DFT results

Formula	Symmetry	Case	Theory	Remark	Result
AuGa₄La₂Rh₃	#115	neutral Au_{La}, 30-site supercell	SG4	-	density of states within about 0.4 eV of the Fermi level 0.645 states/eV per atom
AlAs₃Ga₃N	#6	neutral Va_{Ga} (site 2 of 3), relative to the pure elements, supercell of 32 atoms	hybrid DFT (HSE06)	doubtful: it includes the strain energy of another functional's geometry	formation energy 3.03 eV
F₂NiSe₆	#12	-	rev-vdW-DF2	-	density 4.905 g/cm³; mean distance to the nearest neighbour 2.151 Å; lattice constant a 8.333 Å; lattice constant b 11.60 Å; β of the conventional cell 106.2 °; mean distance from Se to its 2 nearest neighbours 2.391 Å
Rh3Co	P63/mmc	neutral Rh vacancy, 24-atom cell	DFT (r2SCAN)	-	density of states within about 0.4 eV of the Fermi level 1.023 states/eV per atom; spin polarisation near the Fermi level -13.37 %; net spin moment of the cell 23.43 μB; largest spin moment on one atom 2.308 μB
CoRh₂Se₄	#227	-	hybrid DFT (HSE06)	-	density of states within about 0.4 eV of the Fermi level 0.519 states/eV per atom
MgBe2Zn2S5	R3m	-	hybrid DFT (HSE06)	-	formation energy -1.10 eV/atom
Al₁₂Si	#204	(001) surface plane, film thickness 11.4 Å	DFT-LDA	doubtful: it includes the strain energy of another functional's geometry	surface energy 1.01 J/m2
Ge₂Ta₃	#127	(100) surface plane, film thickness 10.2 Å	HSE03	-	density of states within about 0.2 eV of the Fermi level 0.399 states/eV per atom
AlNbO₆Sr₂	#225	Se_{Al}, 1-in-4 replacement	hybrid DFT (HSE06)	-	computed widest gap near the Fermi level 3.203 eV; computed gap between filled and empty levels 0.000 eV; largest spin moment on one atom 0.215 μB
Pd₆WZn	#123	neutral Pd_{W}, 32-site supercell	DFT (r2SCAN)	-	mean outward shift of the defect site's first shell of neighbours 0.052 Å; largest shift of a host atom 0.056 Å
CSb₂Sc₄	#139	neutral Hᵢ, relative to the pure elements, supercell of 35 atoms	DFT (r2SCAN)	-	formation energy 0.29 eV
beta-O₂Se	#26	Cd_{Se} (site 1 of 2), 1-in-16 replacement	r2SCAN+D3(BJ)	-	substitution energy 0.12 eV